First-principles data

According to rev-vdW-DF2, CNC(CH2)NC adsorbed on Ru(0001) precovered with 9.8 O per nm² (1.02 nm² cell) has a shortest C–Ru bond length between adsorbate and surface of 1.92 angstrom, a maximum C–N bond distance in the adsorbate of 1.40 angstrom, an intra-adsorbate C–C bond length of 1.35 angstrom and a carbon–hydrogen bond length in the adsorbate of 1.09 angstrom.